First-principles data

Sr2Ru7B8 (P42/m)
functional: r2SCAN
interband part of Im ε(ω) at a photon energy of 3 eV: 16
interband part of Im ε(ω) at a photon energy of 5 eV: 9.2

ScZr$_{3}$Ir$_{2}$ (Pmc2$_{1}$)
functional: r2SCAN
worst-axis resistivity scaling figure of merit ρ$_{0}$ × λ: 24.2 ×10⁻¹⁶ Ω m²

Fe2TeS3 (Pm)
functional: r2SCAN
elastic tensor component C$_{46}$: 10.3 GPa

YTeF (P4/nmm)
functional: r2SCAN
V$_{zz}$(Y): 6.18 ×10²¹ V/m²
Y quadrupolar asymmetry parameter η$_{Q}$: 0.00
V$_{zz}$(Te): -7.22 ×10²¹ V/m²
Te quadrupolar asymmetry parameter η$_{Q}$: 0.00
V$_{zz}$(F): 0.59 ×10²¹ V/m²
F quadrupolar asymmetry parameter η$_{Q}$: 0.00

LaPt$_{3}$P (I4mm)
functional: HSE06
calculated E$_{gap}$ with SO coupling: 0.00 eV
measured: LaPt3P (antiperovskite-based tetragonal, P4/nmm): band gap = 0 eV (a metal, no gap)

α-InCl (P213)
functional: r2SCAN+rVV10
modulus of elasticity in shear: 5.9 GPa
Young's modulus E: 16.2 GPa
Poisson's ratio: 0.37
volumetric mass density: 4.45 g/cm^3
B: 20.4 GPa
A$_{U}$: 0.69
measured: density = 4.19 g/cm³ (cubic, 298 K)

Sr$_{2}$AgNpO$_{6}$ (C2/m)
functional: r2SCAN shifted to the HSE06 gap
calculated absorption edge offset above E$_{g}$: 1.01 eV
absorption threshold for vertical transitions at α = 10 μm⁻¹: 2.96 eV
direct-transition absorption coefficient α(589 nm): 0.74 per μm
photovoltaic efficiency limit of a 0.5 μm film from direct optical transitions: 7.6 %

Cs$_{2}$Na$_{2}$TiTe$_{4}$ (C222)
functional: r2SCAN+rVV10
volume per atom: 41.3 Å3/atom